DFT results

According to r2SCAN meta-GGA, the (310) face of InGa2N3 in Cmc2_1 (terminated by InGa2N2 over N) has a position of filled surface states above the valence band edge of 0.10 eV, an empty surface state depth below EC of 0.11 eV and a scalar surface stress ½ Tr f (positive if tensile) of -1.2 N/m.